DFT results

We ran HSE on Lu2SrS2H4 (I4/mmm) (uniaxially strained by -0.5% along [100]) and found that its calculated band gap is 1.19 eV. When ordered Hf0.5Zr1.5Ag (P4mm) is calculated with r²SCAN (remark: without LO-TO splitting), the highest zone-center phonon is 205 cm⁻¹. We ran r²SCAN on Ti2GaGe3 (Amm2) and found that its lattice constant a is 3.668 Å, its lattice constant b is 3.660 Å, its lattice constant c is 14.18 Å, its density is 6.685 g/cm³, its mean distance to the nearest neighbour is 2.607 Å and its shortest distance from Ge to its first shell of neighbours is 2.589 Å. When ordered PbMgS1.5Se0.5 (R-3m) is calculated with PET-OMAD-S (machine-learned potential) (remark: without LO-TO splitting), the highest zone-center phonon is 323 cm⁻¹. When ordered Hf0.5Ti0.5SnC2 (P3m1) is calculated with HSE12s, the volume is 15.1 Å³ per atom. We ran r²SCAN on VCdAg2Te4 (I-42m) (uniaxially strained by -0.5% along [001]) and found that its density of states within about 0.2 eV of the Fermi level is 0.406 states/eV per atom, its spin polarisation near the Fermi level is 80.87 %, its largest spin moment on one atom is 1.630 μB, its energy relative to the unstrained cell is 0.043 meV/atom and its uniaxial stress, positive in tension is -0.080 GPa. When Pt2Re (Cmcm) is calculated with GGA-PBEsol, the density of states within about 0.2 eV of the Fermi level is 0.658 states/eV per atom. When CaCs2H2F2 (I4/mmm) (at 1 gigapascals) is calculated with HSE, the volume is 22.1 Å³ per atom. When ordered Ca2SiSe3.5S0.5 (Pm) (-0.8% biaxial strain parallel to (100)) is calculated with r²SCAN, the longest distance from Se to its first shell of neighbours is 2.289 Å and the strain normal to the (100) plane is 0.603 %. When MnP-type NiSi (Pnma) is calculated with HISS, the density of states within about 0.2 eV of the Fermi level is 0.167 states/eV per atom. We ran PET-OMAD-S+D3(BJ) (machine-learned potential) on Sr2SI2 (P-3m1) and found that its bulk modulus is 24 GPa. We ran HSE on TiSi (P21/m) and found that its volume is 14.6 Å³ per atom.